- Ta4SiC3 (Pm-3m, No. 221): MACE-MPA-0 (machine-learned potential) isotropic shear modulus μ (Hill approximation) 188.9 GPa, E_VRH 470.9 GPa, highest Γ-point phonon frequency of the simulation cell 572.3 cm⁻¹, Hill-averaged Poisson ratio 0.247, polycrystalline longitudinal sound velocity 6.519 km/s, isotropic aggregate V_S 3.780 km/s
- SnSi5 (C2/m, No. 12): PET-OMAD-S (machine-learned potential) isotropic shear modulus μ (Hill approximation) 39.67 GPa, E_VRH 101.3 GPa, Hill-averaged Poisson ratio 0.277, hardness (Vickers, empirical estimate) 5.990 GPa
- Cs2CdHgCl6 (Fm-3m, No. 225): LDA isotropic shear modulus μ (Hill approximation) 12.27 GPa, E_VRH 33.59 GPa, Hill-averaged Poisson ratio 0.369, polycrystalline longitudinal sound velocity 3.498 km/s, isotropic aggregate V_S 1.596 km/s, elastic-constant Debye temperature T_D 177.9 K
- Ba4ICl7 (Pm, No. 6): LDA isotropic shear modulus μ (Hill approximation) 15.26 GPa, E_VRH 40.67 GPa, highest Γ-point phonon frequency of the simulation cell 212.7 cm⁻¹, enthalpy of mixing ΔH_mix from the Pnma end members BaCl2 and BaI2 1.935 meV/atom, Hill-averaged Poisson ratio 0.333, polycrystalline longitudinal sound velocity 3.666 km/s
- NaLiS (F-43m): PET-OMAD-S (machine-learned potential) isotropic shear modulus μ (Hill approximation) 11.62 GPa, E_VRH 32.02 GPa, elastic stiffness constant C11 71.99 GPa, elastic stiffness constant C12 29.65 GPa, elastic stiffness constant C44 7.59 GPa, Hill-averaged Poisson ratio 0.378
- HgGa2Te4 (I-42m): r2SCAN isotropic shear modulus μ (Hill approximation) 16.45 GPa, E_VRH 42.18 GPa, elastic stiffness constant C11 50.99 GPa, elastic stiffness constant C12 35.48 GPa, elastic stiffness constant C13 20.71 GPa, elastic stiffness constant C33 41.45 GPa
- GeSi2C2Sn (Imm2, No. 44): PET-OMat-S (machine-learned potential) isotropic shear modulus μ (Hill approximation) 61.72 GPa, E_VRH 151.4 GPa
- Ge3Si3N8 (P-6): PBE isotropic shear modulus μ (Hill approximation) 97.50 GPa, E_VRH 251.6 GPa, elastic stiffness constant C11 332.1 GPa, elastic stiffness constant C12 158.0 GPa, elastic stiffness constant C13 92.36 GPa, elastic stiffness constant C33 450.6 GPa
- Ta3Nb2C5 (R-3m, No. 166): PET-OMAD-S (machine-learned potential) isotropic shear modulus μ (Hill approximation) 147.1 GPa, E_VRH 377.6 GPa, elastic stiffness constant C11 480.1 GPa, elastic stiffness constant C12 176.3 GPa, elastic stiffness constant C13 220.2 GPa, elastic stiffness constant C33 429.1 GPa
- CuAu-ordered AlGaAs2 (P-4m2, No. 115): GFN1-xTB (tight binding) isotropic shear modulus μ (Hill approximation) 28.65 GPa, E_VRH 74.56 GPa, enthalpy of mixing ΔH_mix from the F-43m end members AlAs and GaAs -30.03 meV/atom, Hill-averaged Poisson ratio 0.301, polycrystalline longitudinal sound velocity 4.736 km/s, isotropic aggregate V_S 2.525 km/s
- Ga4AsP3 (P-43m): MACE-MPA-0 (machine-learned potential) isotropic shear modulus μ (Hill approximation) 42.57 GPa, E_VRH 108.2 GPa, enthalpy of mixing ΔH_mix from the F-43m end members GaAs and GaP 4.198 meV/atom, Hill-averaged Poisson ratio 0.272, hardness (Vickers, empirical estimate) 6.428 GPa, polycrystalline longitudinal sound velocity 5.615 km/s
- cubic diamond (C): GFN1-xTB (tight binding) isotropic shear modulus μ (Hill approximation) 508.3 GPa, E_VRH 1156 GPa, elastic stiffness constant C11 1068 GPa, elastic stiffness constant C12 261.2 GPa, elastic stiffness constant C44 593.3 GPa, Hill-averaged Poisson ratio 0.137; vs expt.: shear modulus = 532.23 GPa (cubic, 298 K, quasi-isotropic), Young's modulus = 1200 GPa (diamond, approximate value), C11 = 1076.4 GPa (cubic, 298 K), C12 = 125 GPa (diamond, single crystal, 298 K, adiabatic), C44 = 575.8 GPa (diamond, single crystal, 298 K), Poisson's ratio = 0.068 (diamond, from Voigt-averaged single-crystal constants)